DFT results

α-cristobalite SiO2(101) surface with 4.9 single silanol groups per nm², surface O atom (bonded to H and Si, and to Hf of the adsorbate; donating an H bond to N; level with the adsorbate-free surface's top heavy atom) beside the adsorbed product of the step O-Hf(C5H5)(NMe2)2* + O3 → O-Hf(NMe2)2(C5H5O3)* (earlier: HfCp(NMe2)3 binds at O-H and loses NMe2 as HNMe2), 0.61 nm⁻² coverage / r²SCAN+rVV10 (remark: the product may have lower forms) / bond length O-H: 0.98 Å / bond length O-Si: 1.64 Å / bond length O-Hf (to the adsorbate): 2.52 Å / hydrogen-bond length from H to its acceptor (donated to N): 2.00 Å
3C-SiC (space group F-43m), interstitial lithium / DD-RSH-CAM + a hydrogenic model with r²SCAN's band mass (remark: a lower state may be missing; this method missed its lab check) / transition level above valence band (+1/0): 2.40 eV / transition level below conduction band (+1/0): 0.04 eV
gas-phase dissociation SiF3(StBu) → SiF3 + StBu / r²SCAN-D4//ωB97X-D3(BJ) (remark: not checked against measurements) / bond dissociation energy at 0 K: 3.90 eV
amorphous InGaZnO4 of low density (4.75 g/cm³), O atom (neighbours Zn at 1.95 Å (which has 4 O), Zn at 2.00 Å (4 O), Zn at 2.05 Å (4 O), In at 2.06 Å (6 O)), defect-free, quenched sample 3, 1 eV broadening, energy scale calibrated to ZnO's measured peak / r²SCAN with a full core hole (remark: not checked against measurements; a learned potential made the glass) / peak cross-section of the O K-edge absorption (1st of 5 peaks): 0.92 Mb / peak cross-section of the O K-edge absorption (2nd of 5 peaks): 0.93 Mb / peak cross-section of the O K-edge absorption (3rd of 5 peaks): 0.69 Mb / peak cross-section of the O K-edge absorption (4th of 5 peaks): 0.48 Mb / peak cross-section of the O K-edge absorption (5th of 5 peaks): 0.39 Mb